DFT results

compound  symmetry  functional  result
ZrNiPdAl  P6_3mc, hexagonal  r2SCAN meta-GGA  distance between the nearest nickel and aluminum atoms 2.48 angstrom; distance between the nearest palladium and aluminum atoms 2.55 angstrom; distance between the nearest zirconium and palladium atoms 2.78 angstrom
CuFe2O2(PO4)2  P2_1/c, monoclinic  r²SCAN+U  mean Cu Bader volume 9.1 Å3; mean Fe Bader volume 7.4 Å3; mean P Bader volume 2.8 Å3; mean O Bader volume 14.0 Å3
Ca(HF2)2 (calcium hydrogen difluoride)  Fddd, orthorhombic  r2SCAN meta-GGA  conduction-band effective mass along a 0.58 m0; electron effective mass along b 0.58 m0; m_e* along c 0.60 m0
TlSO2Cl  P2_1, monoclinic  r²SCAN+rVV10  energy above hull (E_hull) 71 meV/atom; atomization energy per atom 3.59 eV atom⁻¹; ρ_calc 4.40 g/cm³; formation energy E_f calculated with spin–orbit coupling (SOC) -1.064 eV atom⁻¹
BaSrAg  I4mm, tetragonal  r2SCAN meta-GGA  magnetization 0.012 T; DOS spin polarization at E_F 4 %
Pt2Cu3Zn3  Pmmm, orthorhombic  r2SCAN meta-GGA  absorptive part ε_2 of the interband dielectric function averaged from 800 to 2500 nm 36
K2NaO(NO2)  I4cm, tetragonal  r2SCAN meta-GGA  electron DOS mass m_de 33 m0; CB effective density of states at 300 K 4.7e+21 cm⁻³; energy separation between the two lowest conduction bands 0.00 eV; valence-band hole effective mass 2.9 m0; m_h* (DOS) 18 m0; effective valence band density of states (300 K) 2e+21 cm⁻³
Sc3Au2Zn9  Immm  r2SCAN meta-GGA  Fermi-level density of states g(E_F) in the presence of SOC 0.49 per eV per atom